Calculated properties

double perovskite NbTmBa2O6
functional: r2SCAN
me*: 0.78 m_e

VLa2CaO6 (#148)
functional: r²SCAN+U
me*: 7.00 m_e

Ag4SeS (#99)
functional: r2SCAN
me*: 0.22 m_e

Ba2(CN2)BrCl (Cm)
functional: r²SCAN+rVV10
me*: 0.57 m_e

MnLa4Si3O13 (#173)
functional: r²SCAN+U
me*: 0.78 m_e

C16H15NO3S2 (#2)
functional: r²SCAN+rVV10
me*: 6.20 m_e

C8H7ClO (P212121)
functional: r²SCAN+rVV10
me*: 3.20 m_e

IrI2Cl (#12)
functional: r²SCAN+rVV10
me*: 1.10 m_e

Gd3NSe3 (#62)
functional: r2SCAN
me*: 0.61 m_e

PaCuKSe3 (#63)
functional: r²SCAN+rVV10
me*: 5.50 m_e

CrKP2Se4S3 (#5)
functional: r²SCAN+rVV10
me*: 4.20 m_e

vacancy-ordered double perovskite TiRb2I6
functional: r²SCAN+rVV10
me*: 1.80 m_e

Mo4GaSe8 (#160)
functional: r2SCAN
me*: 11.00 m_e

K5CuAs2 (P63/mmc)
functional: r²SCAN+rVV10
me*: 0.26 m_e

CrPbKF6 (#163)
functional: r²SCAN+U
me*: 1.50 m_e

Pu3UNa4Se8 (#166)
functional: r²SCAN+rVV10
me*: 5.30 m_e